orthorhombic SrCaHf2O6 (space group Imm2) / PBE+U / V/N: 14 Å³/atom
tetragonal Ba5Ge3H (space group I4/mcm) / PBE / V/N: 34 Å³/atom
rhombohedral Ag3CuCl2Br2 (space group R-3m) / GFN1-xTB (tight binding) / B0: 64 GPa
tetragonal InB2AlN4 (space group P-4m2) / PET-OMat-S (machine-learned potential) (remark: without LO-TO splitting) / highest optical phonon frequency at Γ: 987 cm-1
ZrMoS4 (space group P-6m2), +3% biaxial strain in the (0001) plane / GFN1-xTB (tight binding) (remark: doubtful: it relaxed to a cell whose proportions differ from the given one's by over 8%) / V/N: 20 Å³/atom
rhombohedral ZnHfO3 (space group R3c), +2% equibiaxial strain in (11-20) / PBE / CBM effective mass: 0.38 m0
CdCu5 (space group P6/mmm) / PBEsol / min. optical phonon freq. at Γ (imag. as negative): -49.20 cm-1
cubic MgO2 (space group Pa-3), +1% equibiaxial strain in (110) / PBE / strain energy: 1.582 meV per atom / mean in-plane normal stress in the tension-positive convention: 2.552 GPa
TiSnSSe3, 2D form, uniaxially strained by +2% along a shortest lattice vector / HSE06 / calculated band gap: 0.0 eV
rhombohedral Bi5Sb3 (space group R3m) / PW91 / elastic tensor component C44: 14.42 GPa / isotropic Poisson ratio (VRH): 0.284 / polycrystalline longitudinal sound velocity: 2.565 km/s / polycrystalline shear wave velocity: 1.409 km/s / Debye temperature from elastic constants: 142.7 K
tetragonal CaSnF4 (space group P4/nmm), cell parameters taken from CaGeF4 / HSE06@PBE / calculated lowest direct bandgap: 4.321 eV
tetragonal MgSnO2 (space group P4mm) / PBEsol (remark: doubtful: it includes the strain energy of another functional's geometry) / formation energy from the elements: -1.8 eV/atom